Er (space group P63/mmc) / optB86b-vdW (remark: 4f moments left out) / spin magnetic moment μS on the erbium atom: 0.00 Bohr magnetons; vs expt.: ordered moment = 9 μB (hcp, for Er, neutron diffraction)